CsLi2Br3 [Cmcm, orthorhombic] by r2SCAN+rVV10 -> density 3.58 g/cm³, energy above competing phases 11 meV/atom, cohesive energy 3.24 eV/atom
Mg8O7(OH)2 [P-1, triclinic] by r2SCAN+rVV10 -> energy of formation -2.67 eV/atom
KCr3SiO8 [Cm, monoclinic] by DFT-r2SCAN (remark: the magnetic order is undecided) -> net moment 0.54 μB/atom
CaSn [Cmcm, orthorhombic] by DFT-r2SCAN -> density 4.35 g/cm³, energy above competing phases -44 meV/atom, cohesive energy 3.42 eV/atom, states at Fermi level 0.41 per eV per atom